Computed values

CSi2Ge (Pmn21) | BEEF-vdW | volume 16 Å³ per atom
H4 Lu1 O4 Sc3 Se4 (Cm, No. 8) | HSE | volume 15 Å³ per atom
Ba1 O6 Ru1 Sr1 Ti1 (F-43m, No. 216) | GGA-PBEsol | volume 12 Å³ per atom
Nb2 Sn1 (I4/mmm, No. 139) | DFT-LDA | volume 19 Å³ per atom